Simulation summary

Q: What does r2SCAN with HSE06 band edges give for O at the As position in zinc diarsenide in P4_32_12, tetragonal (Wyckoff site 8b, x = 0.0, y = 0.98, z = 0.87)?
A: The number of unpaired electrons per defect of charge +1 is 0.00, the number of unpaired electrons per defect of charge 0 is 1 and the number of unpaired electrons per defect of charge -1 is 0.00.